| Formula | Space group | Functional | Electrons per atom (filled shells, Rh 4d) | Band centre from the Fermi level (filled shells, Rh 4d) [eV] | Electrons per atom (filled shells, Ta 5d) | Band centre from the Fermi level (filled shells, Ta 5d) [eV] | Electrons per atom (filled shells, Sn 5s) | Band centre from the Fermi level (filled shells, Sn 5s) [eV] |
|---|---|---|---|---|---|---|---|---|
| intermetallic Rh$_2$TaSn | I4/mmm, tetragonal | DFT-r2SCAN | 8.4 | -3.33 | 3.9 | -3.45 | 1.2 | -9.31 |